an isolated pair of neutral Al and Sr atoms (lowest electronic state found, head-on collision, by centre-of-mass energy) was studied in scalar-relativistic CCSD(T) (remark: not checked against measurements), where its distance of closest approach (at 1000 eV) equals 0.505 Å and its distance of closest approach (at 3000 eV) equals 0.3295 Å.
the V + W system (two neutral atoms in free space) (collision: head-on, energy: CM frame, electronic state: lowest found) was studied in scalar-relativistic MP2 (remark: not checked against measurements; lacks spin-orbit coupling, which matters here; far from CCSD(T), as second order isn't enough), where its distance of closest approach (at 1 eV) equals 1.425 Å, its distance of closest approach (at 3 eV) equals 1.401 Å, its distance of closest approach (at 10 eV) equals 1.335 Å and its distance of closest approach (at 30 eV) equals 1.217 Å.
the V + Sr system (two neutral atoms in free space) (collision: head-on, energy: CM frame, electronic state: lowest found) was studied in scalar-relativistic PBE0 (remark: not checked against measurements), where its distance of closest approach (at 1000 eV) equals 0.570 Å and its distance of closest approach (at 3000 eV) equals 0.3923 Å.
the Sc + Lu system (two neutral atoms in free space) (collision: head-on, energy: CM frame, electronic state: lowest found) was studied in scalar-relativistic r2SCAN (remark: not checked against measurements), where its distance of closest approach (at 1 eV) equals 1.989 Å, its distance of closest approach (at 3 eV) equals 1.824 Å, its distance of closest approach (at 10 eV) equals 1.584 Å, its distance of closest approach (at 30 eV) equals 1.335 Å, its distance of closest approach (at 100 eV) equals 1.061 Å and its distance of closest approach (at 300 eV) equals 0.832 Å.